SnZnSe2, 2D sheet, 2L, parallel orientation, Se eclipsing Se by HSE03 (remark: doubtful) => ionization potential 6.60 eV
WSSe, 2D sheet by LDA+SOC (remark: doubtful) => ionization potential 5.79 eV
SnS2, 2D sheet by r²SCAN+D3(BJ) => ionization potential 7.07 eV
Hf2N2IBr, 2D sheet, parallel-stacked bilayer, I on top of Br by LDA (remark: doubtful) => ionization potential 5.55 eV
WSeTe, 2D sheet, parallel-stacked bilayer, Se on top of Te by LDA (remark: doubtful) => ionization potential 4.33 eV
BSb, sheet by LDA => ionization potential 4.66 eV
InTe, sheet, two layers, parallel, Te over Te by LDA => ionization potential 5.34 eV
InGaSeTe, 2D sheet, parallel-stacked bilayer, Se on top of Te by LDA (remark: doubtful) => ionization potential 4.69 eV